Computed values

When diffusive transport of silicon along the Σ3[1-10](112) symmetric tilt GB in iridium (fcc) is calculated with DFT-r2SCAN (remark: this method missed its lab check), the energy of the substitutional Si above the most stable state of Si there is 0.00 eV, the energy of the pair of substitutional Si and a vacancy on Ir sites above the most stable state of Si there is 1.34 eV and the energy of the Si interstitial or interstitialcy above the most stable state of Si there is 0.68 eV.
We ran DFT-PBEsol on Si diffusion along the Σ11 (332)[1-10] symmetric tilt grain boundary in bcc Mo (remark: the same calculation in r2SCAN missed its lab check) and found that its energy of the substitutional Si above the most stable state of Si there is 0.00 eV, its energy of the pair of substitutional Si and a vacancy on Mo sites above the most stable state of Si there is 1.31 eV and its energy of the Si interstitial or interstitialcy above the most stable state of Si there is 0.67 eV.